When CrSeS (space group P3m1) (cell parameters taken from VSeS) is calculated with DFT (LDA), the DOS within ~0.2 eV of EF is 1.099 states/eV per atom, the average Fermi velocity is 2.197 10⁵ m/s, the spin polarisation near the Fermi level is 46.33 % and the maximum local spin moment is 1.509 μ_B.